Calculated properties

a collision-limit estimate on ωB97M(2)//PBE0-D3(BJ) with Lindemann falloff predicts that the gas-phase reaction NbF5 → NbF4 + F (remark: not checked against measurements) has an upper bound on the rate constant as log10(k/s⁻¹), 300 °C, 100 Pa N₂ of -29.1.

r2SCAN+rVV10 predicts that a Pbcn SnO₂ (001) slab model (α-PbO₂ prototype, 4 cation layers, no substrate) (indices based on a 4.7 × 5.7 × 5.2 Å unit cell, bare surfaces) (remark: not checked against measurements; it may have no barrier to the lower form; only metastable) has an effective CN in cation plane 1, counted from the surface of higher vacuum energy of 4.8, an effective CN in cation plane 2, counted from the surface of higher vacuum energy of 5.9, an effective CN in cation plane 3, counted from the surface of higher vacuum energy of 6.0 and an effective CN in cation plane 4, counted from the surface of higher vacuum energy of 4.8.

transition-state theory on rev-vdW-DF2//r2SCAN+rVV10 predicts that MoO2Br2 adsorbed on clean (110) facet of Mo (supercell area of 1.12 nm²) (remark: this method missed its lab check on desorption; the adsorbed molecule has a nearly broken bond) has an Arrhenius parameter E_a of molecular desorption at 250 °C of 5.01 eV, a log10 of the rate coefficient for molecular desorption in s⁻¹ at 150 °C of -41.4, a log10 of the rate coefficient for molecular desorption in s⁻¹ at 250 °C of -30.0, a log10 of the rate coefficient for molecular desorption in s⁻¹ at 350 °C of -22.3 and a log10 of the rate coefficient for molecular desorption in s⁻¹ at 450 °C of -16.7.

HSE06-D3(BJ)//r2SCAN+rVV10 gives the reaction Hf-O-H* + SiCl4 → Hf-O-SiCl3* + HCl (next cycle's ligand exchange; following O-H* + HfCl4 → O-HfCl3* + HCl and then O-HfCl3* + H2O → O-HfCl2(OH)* + HCl and then O-HfCl2(OH)* + H2O → O-HfCl(OH)2* + HCl and then O-HfCl(OH)2* + H2O → O-Hf(OH)3* + HCl; the grafted Hf is bonded to one O and one OH of the surface) on α-cristobalite SiO₂(101) with 4.9 Q3 silanols (single Si-OH) per nm² (surface supercell of 1.63 nm²) (remark: not checked against measurements) a precursor-state adsorption energy before reaction (negative = bound) of -0.71 eV, an E(separated products) − E(separated reactants) of -0.53 eV, a reaction energy from separated reactants to separated products, best site found of -0.76 eV, a ΔE_rxn from the separated reactants to the adsorbed products, prior to desorption of -1.09 eV and a desorption energy of the gaseous product of 0.57 eV.

r2SCAN+rVV10 gives one tungsten atom on an unsupported hexagonal BN monolayer with a 21.8° tilt boundary of five- and seven-membered rings, with B-B bonds (remark: not checked against measurements; assumes that the spin changes freely) an E_a for penetration of the sheet from above, from the landing site of 1.65 eV and an E_a for penetration of the sheet from below, from the landing site of 1.46 eV.

harmonic transition-state theory on RPBE//rev-vdW-DF2 predicts that the decomposition of adsorbed Rh(CH₃C(CH₂)CH₃)F₅ to adsorbed RhF₅ and CH₃C(CH₂)CH₃ species on the Al/Rh-terminated (110) surface of RhAl (remark: only an estimate, as no saddle converged) has a log10 of the rate constant of the forward reaction in s⁻¹ at 200 °C of 8.7, a log10 of the rate constant of the forward reaction in s⁻¹ at 300 °C of 9.5, a log10 of the rate constant of the forward reaction in s⁻¹ at 400 °C of 10.1 and a 300 °C reverse rate constant per site at unit coverages, log10(k/s⁻¹) of 3.1.

CCSD(T)//ωB97X-D3(BJ) gives the gas-phase EI fragmentation MoH₂F₂ + e⁻ → [MoH₂F]⁺ (rearrangement ion) + F + 2e⁻ (remark: not checked against measurements; a ground state's spin is unsure) an E_th (thermochemical, 0 K) of 13.52 eV.

LAK on r2SCAN geometries gives SiGe (F-43m) with Ga replacing 3.7% of the Ge atoms (8.7×10²⁰ cm⁻³) (chemically ordered alloy, periodic neutral impurities, r2SCAN lattice of the undoped host, spin-orbit coupling neglected) (remark: the same calculation in HSE06 missed its lab check) an optical effective mass of holes m*_opt of 0.343 m_e and a bare plasma frequency ω_p of 1.87 eV.

rev-vdW-DF2 gives cyclo[C(CH₂CH₃)(O)CHCHCHCH]_ad → CH₃CH₂C(O)CHCHCHCH_ad on the (111) surface of Rh (remark: not checked against measurements) an energy change of the surface reaction, each species adsorbed on its own of -0.42 eV.

hybrid DFT (HSE06) predicts that As on O's site in α-Al2O3 [R-3c] (charge 0, spin 1/2, about C2 symmetry, nucleus: O with 4 Al at 1.88 to 1.98 Å, 2.77 Å from the atom with the most spin, mean of 2 alike) has a p-orbital spin population in the atom's PAW sphere of 0.043 electrons.

RPBE on r2SCAN geometries predicts that Rh on W's site in amorphous W39Si23N38 (mean over sites) (remark: not checked against measurements; a learned potential made the glass) has a substitutional defect formation energy (bulk Rh and bulk W reservoirs) of -0.50 eV.

DFT (r2SCAN) predicts that a Ga atom (bonded to 4 O at 1.85 to 1.97 Å) (the lower in coupling of 2 such) in amorphous gallium-zinc oxide (5:1 Ga:Zn) (melt-quench model no. 2, without defects) (remark: such values missed their lab check; a learned potential made the glass) has a C_Q(⁷¹Ga) of -24.0 MHz and an EFG asymmetry parameter η of 0.72.

ωB97M-V//ωB97X-D3(BJ) gives the gas-phase dissociative ionization e⁻ + Pt(OAc) → Pt⁺ + OAc + 2 e⁻ (remark: not checked against measurements; includes a large, rough spin-orbit shift) an E_th (thermochemical, 0 K) of 11.73 eV.

PBE0-D3(BJ) predicts that the gas-phase reaction SiH3OCH(CH2N(CH3)2)(CH3) → CH3N(CH3)CH2C(CH3)O + SiH4 (remark: the same calculation in ωB97M-V missed its lab check on main-group barriers) has a ΔH‡_298 (single step) of 241.9 kJ mol⁻¹ and an entropy change on activation at 298 K and 1 bar, one step of -13 J/(mol K).

DD-PBE0 on HSE06 geometries gives a vacancy of As in zinc-blende GaAs [F-43m] (charge 0, spin 1/2, about Cs symmetry, nucleus: As with 4 Ga at 2.45 to 2.46 Å, 6.28 Å from the atom with the most spin, mean of 2 alike) (remark: this charge is never the stable one; the isotropic part lacks core polarization) a ⁷⁵As isotropic hfcc of 61.7 MHz and a ⁷⁵As anisotropic HFCC (A∥ − A_iso)/2 of 5.09 MHz.

DFT (r2SCAN) predicts that Ag at the Cu/β-Si₃N₄ coincidence phase boundary, (111) plane of Cu against (0001) plane of β-Si₃N₄ (substituting on the most compressed Cu site, one solute atom per 0.50 nm², matched at 9:1 surface cells, rotated by 0°, Si₃N₄ strained by -0.3% and -0.3%) (remark: not checked against measurements; an idealized interface, with no sites tried inside the Si3N4) has an energy change on moving the solute from a substitutional site in bulk Cu to the segregation site of 0.02 eV.

r2SCAN+rVV10 predicts that gadolinium-doped ZrO₂ in the polar Pca2_1 phase, Gd on 12.5% of cation sites with compensating V_O on 3.12% of O sites ((111) film, 0% biaxial strain, one Zr₂₈Gd₄O₆₂ SQS) (remark: a more distorted form of the stress-free polar phase is lower) has a cell volume per cation of 35.00 Å^3, a d_polar, anion average, referenced to fluorite sites of 0.238 Å and a σ_∥ (mean in-plane stress, tensile positive) of 0.6 GPa.

RPBE ΔSCF on r2SCAN+rVV10 geometries gives a C atom (bonded to H and 2 C, and to Ru of the surface; one of 2 alike) of intact adsorbed Mo(C6H6)2 on uncovered (0001) face of ruthenium (surface coverage 0.99 nm⁻²) (remark: not checked against measurements; partly dissociated, with a bond stretched by over 18%; at best metastable, as a reacted form is lower) a core-level C 1s binding-energy shift (relative to C bonded to H, 2 C and Mo in gaseous Mo(C6H6)2, after adding the adsorbate-free surface's work function) of -0.61 eV.

DFT (r2SCAN) predicts that an In atom (neighbours O at 2.05, 2.11, 2.15 and 2.17 Å; nearest metal Ga at 3.38 Å; 2.2 Å from the defect) at an O vacancy (charge +1; the missing O was bonded to 2 In and 1 Ga; nearest metals Ga at 1.8 Å, In at 2.2 Å, In at 2.2 Å, Ga at 3.3 Å and Ga at 3.5 Å) in amorphous InGaZnO_x (In/Ga/Zn molar ratio 1/1/2) (remark: not checked against measurements; a learned potential made the glass; it may ionize in a larger cell; this method's Ga and In couplings were 30 to 70% too small in two measured radicals; the isotropic part lacks core polarization; this form is never the stable one in HSE06) has a ¹¹⁵In isotropic hyperfine coupling constant of 461 MHz, a principal ¹¹⁵In hyperfine coupling constant of least magnitude of 455 MHz, an A_mid(¹¹⁵In) (hyperfine principal value of intermediate magnitude) of 457 MHz and a ¹¹⁵In hyperfine coupling tensor principal component (largest in magnitude) of 472 MHz.

DFT (PBEsol) gives N at the coincidence-site interface formed by joining Cu(111) to Ru(0001) (areal solute density 1/0.72 nm⁻², commensurate 13:12 surface cells, θ = 16.1°, ε(Ru) = -2.7%, -2.7%) (remark: the same calculation in r2SCAN missed its lab check; an idealized interface, with no sites tried inside the Ru; the conductor would break within itself first) a Rice-Wang change in cleavage work per impurity atom (negative when embrittling), impurity left on the Cu side of the cleaved interface of 1.06 eV.

DFT (r2SCAN) predicts that a dangling bond on a Si atom bound to one other Si and two O atoms in the vicinity of the SiO₂ interface on (110) Si₀.₇₅Ge₀.₂₅ pseudomorphic to Si (1.4 Å into the amorphous SiO2 from interface 1, total charge 0, reaction: Si-H → H in one of that atom's back bonds) (remark: one path at one site in one model; the bonds that change differ from those named; a lower spin state wasn't relaxed; the same calculation in HSE06 missed its lab check) has a forward energy barrier of 2.62 eV and an activation energy for the reverse reaction, E_a,r of 0.87 eV.

r2SCAN+rVV10 predicts that the etch step (*Si)2(*SiF)SiF + HF(g) → (*Si)(*SiF)SiF2 + *SiH (HF breaking the Si-Si back bond) on Si(100)-(2×1) passivated with one F per dimer atom (two per dimer) (cell area 1.18 nm²) (remark: not checked against measurements) has an adsorption energy of the unreacted molecule (negative = exothermic) of -0.42 eV and a reaction energy ΔE_r from the isolated reactants to the product of -0.83 eV.

hybrid DFT (HSE06) predicts that a Si•(O₂Si) dangling bond near the Si(110)/SiO₂ boundary (1.4 Å into the amorphous SiO2 from interface 1, total charge 0, reaction: Si-H + HF → Si-F + H2) (remark: one path at one site in one model; the products have a lower arrangement; not checked against measurements) has a final-state energy relative to the isolated neutral passivated site and gas-phase HF of -0.72 eV.

r2SCAN + Boltzmann transport with a constant mean free path predicts that Ca₂Pt₂Cd [Immm, no. 71] (crystal structure from r²SCAN, cell edges a, b, c in order of increasing length) (remark: this method missed its lab check) has a 295 K Hall concentration (unsigned, from the mean Hall coefficient) of 4.34 ×10²² cm⁻³ and a μ_Hall/ℓ (T = 295 K, MFP ℓ in nm) of 0.985 cm² V⁻¹ s⁻¹.